With r²SCAN, we obtain for Ba$_5$Pd$_3$H$_2$ (20$\bar{3}$) (C2/m) a surface energy γ of 0.39 J m-2.
With our DFT code (PBEsol), we obtain for Si: silicon with 1 B, 1 N and 2 H added, and 1 Si removed, structure 25ef2b an energy relative to the starting structure of 0.29 eV.
Calculations on Mg$_2$Al$_2$O$_5$ (P$\bar{3}$m1) with r²SCAN yield an ε$_∞$ (r2SCAN) of 2.94.
Calculations on Ba$_3$Ir$_2$Ga$_2$ (C2/m) with r²SCAN yield a mass density of 7.60 g/cc, a crystal binding energy relative to isolated atoms of 4.16 eV atom⁻¹ and a DOS(E$_F$) of 0.66 per eV per atom.
With GGA-PBE, we obtain for TiC on 1.8 nm HfO2 and 0.4 nm SiO2, cap plane with 1 Al, oxygen plane with 2 N, contact plane with 2 Hf and 2 Sc an ideal work of adhesion of 8.09 J m-2.
With GGA-PBE, we obtain for TiPS (Immm) a calculated bandgap of 0.00 eV.
With r²SCAN+rVV10, we obtain for Tl$_3$InCl$_4$ (Im$\bar{3}$m) a magnetization M of 0.00 Bohr magnetons per atom.
Calculations on Ag3Bi5I12 (R3) with r²SCAN yield a mass density of 5.74 g/cc, an energy above the convex hull of competing phases of 40 meV per atom and a crystal binding energy relative to isolated atoms of 2.14 eV atom⁻¹.
With vdW-DF-cx, we obtain for SrAuI (R$\bar{3}$m) a mass density of 6.53 g/cc, an energy above the convex hull of competing phases of 67 meV per atom and a DOS(E$_F$) of 0.22 per eV per atom.
Calculations on LaGeI (R$\bar{3}$m) with r²SCAN+rVV10 yield an energy of exfoliation of 13.2 meV/Å².
With VASP (PBEsol with hybrid band edges), we obtain for germanium alloyed with 50% silicon and grown at 900 °C with 10^19.2 boron atoms per cubic centimeter (remark: an upper limit) a log10 of the compensating charge concentration in cm⁻³ of 12.
Calculations on Ir(111) (ε = +0.4%) with our DFT code (PBE) yield a d-band centre (ε$_d$) of -2.37 eV, an energy change of the most favourable swap with the second atomic layer of 0.00 eV, an upward shift of OH from the scaling line of 0.04 eV, a η(ORR) of 1.13 V and a η(HER) of 0.36 V.